Computed values

According to HSE06 on r2SCAN geometries, an O atom (bonded to 3 In and 1 Ga; 3.27 Å from the defect) at an O vacancy (charge 0; the missing O was bonded to 1 In and 2 Ga; nearest metals In at 1.7 Å, Ga at 1.8 Å, Ga at 2.5 Å, Ga at 3.3 Å and In at 3.4 Å) in amorphous oxide of In and Ga in the atomic ratio 2:1 (remark: such values missed their lab check; a learned potential made the glass; includes a lasting rearrangement of the glass) has a NQCC C_Q for ¹⁷O of -2.53 MHz.
At the DFT (r2SCAN) level, an O atom (neighbours Zn at 1.98 Å (which has 4 O), In at 2.03 Å (4 O), In at 2.13 Å (6 O); 2.42 Å from the defect) at an O vacancy (charge +2; the missing O was bonded to 1 In, 1 Ga and 2 Zn; nearest metals Zn at 2.1 Å, Zn at 2.3 Å, In at 2.5 Å, Zn at 3.0 Å and Ga at 3.1 Å) in a-InGaZnO$_{4}$ (cooling rate 3 K/ps) (remark: such values missed their lab check; a learned potential made the glass; includes a lasting rearrangement of the glass; the sign means little, as η is near 1) shows a NQCC C_Q for ¹⁷O of -3.54 MHz and an electric field gradient asymmetry parameter of 0.92.
According to DFT (r2SCAN), an O atom (bonded to 1 In and 2 Ga; 3.51 Å from the defect) at an O vacancy holding one H (charge -1; as H on metal; the missing O was bonded to 1 In and 2 Ga; nearest metals In at 1.5 Å, Ga at 1.7 Å, Ga at 2.7 Å, Ga at 3.5 Å and In at 3.7 Å) in amorphous oxide of In and Ga in the atomic ratio 1:1 (remark: such values missed their lab check; a learned potential made the glass; metals trap two of the electrons, and in HSE06 such forms are almost never as stable as charge +1) has a NQCC C_Q for ¹⁷O of 4.57 MHz and an electric field gradient asymmetry parameter of 0.62.
At the LAK on r2SCAN geometries level, an O atom (bonded to 1 In, 1 Ga and 1 Zn; 1.69 Å from the defect) at interstitial H (charge +1; as a hydroxyl; nearest metals Ga at 2.3 Å, Ga at 2.5 Å, Zn at 2.6 Å, In at 2.7 Å and Zn at 3.2 Å) in amorphous 2:2:1 indium-gallium-zinc oxide (remark: such values missed their lab check; a learned potential made the glass) shows a NQCC C_Q for ¹⁷O of 4.00 MHz.
According to HSE06 on r2SCAN geometries, an O atom (bonded to 3 Ga; 2.81 Å from the defect) (the higher in coupling of 2 such) at interstitial H (charge -1; as H on metal; nearest metals Ga at 1.6 Å, Ga at 2.2 Å, Ga at 2.5 Å, Ga at 2.6 Å and Ga at 3.2 Å) in amorphous Ga2O3 (remark: such values missed their lab check; a learned potential made the glass; usually not the lowest form at this charge; includes a lasting rearrangement of the glass) has a NQCC C_Q for ¹⁷O of 6.28 MHz.
At the HSE06 on r2SCAN geometries level, an O atom (bonded to 3 In and 1 Zn at 2.07 to 2.34 Å) in amorphous 5:1:3 indium-gallium-zinc oxide (pristine, quenched model 2) (remark: such values missed their lab check; a learned potential made the glass) shows a NQCC C_Q for ¹⁷O of 4.26 MHz.
At the HSE06 on r2SCAN geometries level, an O atom (bonded to 2 In and 1 Ga; 3.78 Å from the defect) at interstitial H (charge +1; as a hydroxyl; nearest metals In at 2.7 Å, In at 2.7 Å, In at 2.8 Å, In at 3.0 Å and In at 3.1 Å) in amorphous 4:1:1 indium-gallium-zinc oxide (remark: such values missed their lab check; a learned potential made the glass; the structure isn't a minimum in HSE06; includes a lasting rearrangement of the glass) shows a NQCC C_Q for ¹⁷O of 4.22 MHz.
At the DFT (r2SCAN) level, an O atom (bonded to 3 In; 3.32 Å from the defect) at an O vacancy (charge +2; the missing O was bonded to 4 In; nearest metals In at 2.2 Å, In at 2.3 Å, In at 2.3 Å, In at 2.7 Å and In at 3.6 Å) in In$_{2}$O$_{3}$ (amorphous) (remark: such values missed their lab check; a learned potential made the glass; includes a lasting rearrangement of the glass) shows a NQCC C_Q for ¹⁷O of 5.00 MHz and an electric field gradient asymmetry parameter of 0.47.
According to LAK on r2SCAN geometries, an O atom (bonded to 1 In, 1 Ga and 2 Zn at 1.89 to 2.14 Å) in amorphous 2:1:1 indium-gallium-zinc oxide (pristine, quenched model 7) (remark: such values missed their lab check; a learned potential made the glass) has a NQCC C_Q for ¹⁷O of 3.11 MHz.
At the LAK on r2SCAN geometries level, an O atom (bonded to 1 In and 3 Zn; 3.16 Å from the defect) at interstitial H (charge -1; as H on metal; nearest metals Zn at 1.7 Å, Zn at 1.9 Å, In at 2.5 Å, Zn at 2.6 Å and Zn at 2.7 Å) in amorphous oxide of In and Zn in the atomic ratio 1:5 (remark: such values missed their lab check; a learned potential made the glass; usually not the lowest form at this charge) shows a NQCC C_Q for ¹⁷O of 1.91 MHz.
According to DFT (r2SCAN), an O atom (bonded to 2 In and 1 Ga; 3.04 Å from the defect) at interstitial H (charge +1; as a hydroxyl; nearest metals Ga at 2.4 Å, In at 2.6 Å, In at 2.7 Å, In at 2.9 Å and In at 3.0 Å) in amorphous 1:2:1 indium-gallium-zinc oxide (remark: such values missed their lab check; a learned potential made the glass) has a NQCC C_Q for ¹⁷O of 4.03 MHz and an electric field gradient asymmetry parameter of 0.44.
At the LAK on r2SCAN geometries level, an O atom (bonded to 3 In at 2.01 to 2.09 Å) in amorphous 3:1:2 indium-gallium-zinc oxide (pristine, quenched model 4) (remark: such values missed their lab check; a learned potential made the glass) shows a NQCC C_Q for ¹⁷O of 5.04 MHz.
At the HSE06 on r2SCAN geometries level, an O atom (bonded to 4 Zn; 3.03 Å from the defect) at interstitial H (charge -1; as H on metal; nearest metals Zn at 1.7 Å, Zn at 1.7 Å, In at 2.8 Å, Ga at 3.0 Å and Zn at 3.4 Å) in amorphous 1:1:4 indium-gallium-zinc oxide (remark: such values missed their lab check; a learned potential made the glass; usually not the lowest form at this charge) shows a NQCC C_Q for ¹⁷O of 3.78 MHz.
At the LAK on r2SCAN geometries level, an O atom (bonded to 1 In and 2 Ga; 2.68 Å from the defect) at an O vacancy holding one H (charge +1; as H on metal; the missing O was bonded to 3 Ga; nearest metals Ga at 1.8 Å, Ga at 2.2 Å, Ga at 2.3 Å, Ga at 2.8 Å and Ga at 3.4 Å) in amorphous oxide of In and Ga in the atomic ratio 1:5 (remark: such values missed their lab check; a learned potential made the glass) shows a NQCC C_Q for ¹⁷O of 5.07 MHz.
At the HSE06 on r2SCAN geometries level, an O atom (bonded to 2 In and 2 Zn at 2.02 to 2.14 Å) in amorphous In-Zn oxide (In:Zn = 1:2) (defect-free, quenched sample 1) (remark: such values missed their lab check; a learned potential made the glass) shows a NQCC C_Q for ¹⁷O of -2.04 MHz.
According to r2SCAN with semicore states, an O atom (bonded to 1 In, 1 Ga and 2 Zn at 1.89 to 2.21 Å) in amorphous 2:1:2 indium-gallium-zinc oxide (pristine, quenched model 2) (remark: such values missed their lab check; a learned potential made the glass) has a NQCC C_Q for ¹⁷O of 2.15 MHz.
According to LAK on r2SCAN geometries, an O atom (bonded to 3 In at 2.07 to 2.16 Å) in amorphous 10:1:1 indium-gallium-zinc oxide (pristine, quenched model 2) (remark: such values missed their lab check; a learned potential made the glass) has a NQCC C_Q for ¹⁷O of 4.89 MHz.
According to HSE06 on r2SCAN geometries, an O atom (bonded to 1 In and 3 Zn; 2.62 Å from the defect) at an O vacancy holding two H (charge +2; as one H on metal and a hydroxyl; the missing O was bonded to 3 In and 1 Zn; nearest metals Zn at 1.9 Å, In at 2.2 Å, In at 2.2 Å, In at 2.7 Å and Zn at 3.3 Å) in amorphous oxide of In and Zn in the atomic ratio 1:1 (remark: such values missed their lab check; a learned potential made the glass; the structure isn't a minimum in HSE06) has a NQCC C_Q for ¹⁷O of -2.43 MHz.
According to DFT (r2SCAN), an O atom (bonded to 1 In, 1 Ga and 2 Zn at 1.90 to 2.12 Å) in amorphous 5:1:6 indium-gallium-zinc oxide (pristine, quenched model 2) (remark: such values missed their lab check; a learned potential made the glass) has a NQCC C_Q for ¹⁷O of -1.25 MHz and an electric field gradient asymmetry parameter of 0.49.
According to HSE06 on r2SCAN geometries, an O atom (bonded to 3 In; 2.45 Å from the defect) at an O vacancy holding two H (charge 0; as two H on metals; the missing O was bonded to 2 In and 2 Ga; nearest metals Ga at 1.7 Å, Ga at 2.2 Å, In at 2.4 Å, In at 2.4 Å and Zn at 3.6 Å) in amorphous 4:2:3 indium-gallium-zinc oxide (remark: such values missed their lab check; a learned potential made the glass) has a NQCC C_Q for ¹⁷O of 6.16 MHz.
According to r2SCAN with semicore states, an O atom (bonded to 2 Ga and 1 Zn at 1.82 to 2.00 Å) in amorphous 1:3:2 indium-gallium-zinc oxide (pristine, quenched model 3) (remark: such values missed their lab check; a learned potential made the glass) has a NQCC C_Q for ¹⁷O of 4.83 MHz.
At the HSE06 on r2SCAN geometries level, an O atom (bonded to 1 In and 3 Zn; 3.01 Å from the defect) at an O vacancy (charge 0; the missing O was bonded to 1 In and 3 Zn; nearest metals In at 1.7 Å, Zn at 1.8 Å, Zn at 1.9 Å, Zn at 2.3 Å and Zn at 3.4 Å) in amorphous oxide of In and Zn in the atomic ratio 1:3 (remark: such values missed their lab check; a learned potential made the glass) shows a NQCC C_Q for ¹⁷O of -2.53 MHz.
According to HSE06 on r2SCAN geometries, an O atom (bonded to 1 Ga and 3 Zn; 3.82 Å from the defect) at interstitial H (charge -1; as a hydroxyl; nearest metals Ga at 2.3 Å, Zn at 2.5 Å, Zn at 2.8 Å, Zn at 2.9 Å and Zn at 3.0 Å) in amorphous oxide of Ga and Zn in the atomic ratio 1:1 (remark: such values missed their lab check; a learned potential made the glass; metals trap two of the electrons, and in HSE06 such forms are almost never as stable as charge +1; includes a lasting rearrangement of the glass; the sign means little, as η is near 1) has a NQCC C_Q for ¹⁷O of -3.24 MHz.
At the LAK on r2SCAN geometries level, an O atom (bonded to 2 In, 1 Ga and 1 Zn; 3.31 Å from the defect) at an O vacancy holding one H (charge +1; as H on metal; the missing O was bonded to 2 In and 1 Zn; nearest metals Zn at 1.8 Å, In at 2.0 Å, In at 2.3 Å, In at 3.3 Å and Zn at 3.5 Å) in amorphous 2:1:3 indium-gallium-zinc oxide (remark: such values missed their lab check; a learned potential made the glass) shows a NQCC C_Q for ¹⁷O of 3.56 MHz.